formula	system	theory	remark	result
SiO2 on fully relaxed (001) Si0.75Ge0.25	O atom (bonded to 2 Si at 1.60 to 1.63 Å with an angle of 133°; 3.3 Å from the defect's centre; 1.3 Å into the amorphous SiO2 from the interface) at a Ge dangling bond (backed by three Si) (charge 0; spin moment 1 μB; 0.6 Å into the Si0.75Ge0.25 from the interface) in a stack	HSE06 ΔSCF	atoms' shifts narrowly missed their lab check; one small model of the interface; the alloy is an ordered stand-in; the mean of any spin-split line	O 1s CLS vs. mean BE inside defect-free a-SiO2 -0.92 eV
a-In-Ga-O (cation ratio In:Ga = 1:5)	O atom (of a hydroxyl; neighbours Ga at 2.00 Å (which has 5 O), In at 2.23 Å (6 O), Ga at 2.26 Å (6 O); H at 0.981 Å; 0.98 Å from the defect) at interstitial H (charge +1; as a hydroxyl; nearest metals Ga at 2.4 Å, Ga at 2.6 Å, Ga at 2.7 Å, In at 2.8 Å and In at 2.9 Å)	HSE06 ΔSCF on r2SCAN geometries	a learned potential made the glass; without the cell's charged background, about 0.2 eV higher per unit of positive charge	O 1s BE shift vs. mean O BE of the defect-free film 1.16 eV
HfO2/SiO2 on Si0.75Ge0.25(001) pseudomorphically strained to Si	O atom (bonded to 2 Si at 1.61 to 1.64 Å with an angle of 158°; 2.2 Å from the defect's centre; at the Si0.75Ge0.25/SiO2 interface at the channel's lower face) at a Si dangling bond (backed by two Ge and one O) with added S (charge -1; 0.9 Å into the amorphous SiO2 from the Si0.75Ge0.25/SiO2 interface at the channel's lower face) in a stack	PBEsol ΔSCF on HSE06 geometries	atoms' shifts narrowly missed their lab check; one small model of the interface; the alloy is an ordered stand-in	ΔBE of O 1s (reference: mean line inside the a-SiO2 on top of the channel, defect absent) -1.63 eV; initial-state term of the O 1s binding-energy shift relative to the average line in the amorphous SiO2 on the channel's top face without the defect -0.59 eV; final-state effect on the O 1s core-level shift relative to the mean O 1s line of pristine amorphous SiO2 on the channel's upper face -1.04 eV
a-Ga-Zn-O (cation ratio Ga:Zn = 1:2)	O atom (neighbours Ga at 1.86 Å (which has 4 O), Zn at 1.93 Å (4 O), Zn at 2.10 Å (4 O), Ga at 2.14 Å (3 O); 2.77 Å from the defect) at an O vacancy holding one H (charge -1; as H on metal; the missing O was bonded to 3 Ga; nearest metals Ga at 1.5 Å, Ga at 1.9 Å, Ga at 2.0 Å, Zn at 2.5 Å and Zn at 3.4 Å)	HSE06 ΔSCF on r2SCAN geometries	not checked against measurements; a learned potential made the glass; it may ionize in a larger cell; metals trap two of the electrons, and in HSE06 such forms are almost never as stable as charge +1; without the cell's charged background, about 0.2 eV higher per unit of positive charge	O 1s BE shift vs. mean O BE of the defect-free film -0.46 eV
clean In0.5Ga0.5As(110) surface	O atom (bonded to Ru, and to As and In of the surface) of intact adsorbed RuO4, coverage 0.69 × 10¹⁴ cm⁻²	PBEsol ΔSCF on r2SCAN+rVV10 geometries	not checked against measurements; the alloy is an ordered stand-in; a bond of the surface opens; less sure, as electrons probably drifted into a level that the hole pulls down	O 1s binding energy minus that of O bonded to Ru in gaseous RuO4 -3.39 eV
amorphous In-Ga-Zn oxide (In:Ga:Zn = 2:1:3)	O atom (neighbours Ga at 1.86 Å (which has 4 O), Zn at 1.98 Å (4 O), Zn at 2.06 Å (4 O), In at 2.25 Å (6 O)), defect-free, quenched sample 6	r2SCAN ΔSCF	not checked against measurements; a learned potential made the glass	O 1s BE shift vs. mean O BE of the defect-free film 0.57 eV
bilayer of a-SiO2 on top of a-InGaZnO4	O atom (bonded to 1 O at 1.45 Å and 2 Ga at 2.00 to 2.15 Å; 3.5 Å from the defect's centre; 5.2 Å into the amorphous InGaZnO4 from the interface) at a Ga vacancy with added 2 H (charge +1; 2.1 Å into the amorphous InGaZnO4 from the interface) in a stack	r2SCAN ΔSCF on HSE06 geometries	atoms' shifts narrowly missed their lab check; one small model of the interface; includes a wider rearrangement of the stack; an unsure alignment; atoms move off their sites	O 1s core-level shift relative to the same atom in the defect-free structure 1.86 eV
a-Ga-Zn-O (cation ratio Ga:Zn = 1:5)	O atom (of a hydroxyl; neighbours Zn at 1.99 Å (which has 4 O), Zn at 2.00 Å (5 O), Zn at 2.07 Å (5 O); H at 1.008 Å; 1.01 Å from the defect) at interstitial H (charge +1; as a hydroxyl; nearest metals Zn at 2.4 Å, Zn at 2.5 Å, Zn at 2.5 Å, Zn at 2.6 Å and Zn at 2.8 Å)	LAK ΔSCF on r2SCAN geometries	a learned potential made the glass; includes a lasting rearrangement of the glass; without the cell's charged background, about 0.2 eV higher per unit of positive charge	O 1s BE shift vs. mean O BE of the defect-free film 0.62 eV
SiO2-on-silicon system with (001) substrate orientation	O atom (bonded to 2 Si at 1.64 Å with an angle of 154°; 3.8 Å from the defect's centre; 0.3 Å into the Si from the interface) at a Si dangling bond (backed by three Si, a model of the Pb1 centre) with added S (charge -1; at the interface) in a stack	PBEsol ΔSCF on HSE06 geometries	atoms' shifts narrowly missed their lab check; one small model of the interface; includes this model's interface dipole	O 1s CLS vs. mean BE inside defect-free a-SiO2 -1.74 eV; initial-state component of the O 1s binding-energy shift, referenced to the average peak position inside the pristine a-SiO2 -0.32 eV; final-state relaxation component of the oxygen 1s photoemission shift from the average line inside the amorphous SiO2 before the defect is introduced -1.42 eV
bilayer of a-ZrO2 on top of a-Al2O3	O atom (bonded to 3 Al at 1.80 to 1.85 Å; 4.0 Å from the defect's centre; 2.8 Å into the amorphous Al2O3 from the interface) at an O vacancy (charge +2; 0.5 Å into the amorphous Al2O3 from the interface) in a stack	HSE06 ΔSCF	atoms' shifts narrowly missed their lab check; one small model of the interface; includes a wider rearrangement of the stack; includes this model's interface dipole; not converged with the cell's size	O 1s CLS vs. mean BE inside defect-free a-ZrO2 1.20 eV
layer of (100)-oriented o-Hf0.5Zr0.5O2 with an amorphous SiO2 underlayer	O atom (bonded to 2 Hf at 2.00 to 2.26 Å and 2 Zr at 2.22 to 2.28 Å; 3.2 Å from the defect's centre; 2.4 Å into the orthorhombic Hf0.5Zr0.5O2 from the interface) at an O vacancy with added F (charge +1; 0.4 Å into the orthorhombic Hf0.5Zr0.5O2 from the interface) in a stack	HSE06 ΔSCF	atoms' shifts narrowly missed their lab check; one small model of the interface; the alloy is an ordered stand-in	chemical shift of the O 1s line relative to its mean in defect-free orthorhombic Hf0.5Zr0.5O2 0.72 eV
hydroxylated α-Al2O3(0001) slab carrying 15.3 bridging OH groups per square nanometer of surface	O atom (bonded to C and Al; accepting an H bond from O; one of 3 alike) of intact adsorbed Al(OiPr)3, coverage 0.73 × 10¹⁴ cm⁻²	HSE06 ΔSCF on r2SCAN+rVV10 geometries	not checked against measurements	core-level O 1s binding-energy shift (relative to O bonded to C and Al in gaseous Al(OiPr)3) -1.39 eV